Simulation summary

compound  symmetry  theory  remark  formation enthalpy [eV atom⁻¹]
monoclinic Nb2 Se1  C2/m  optB88-vdW  doubtful: it includes the strain energy of another functional's geometry  -0.49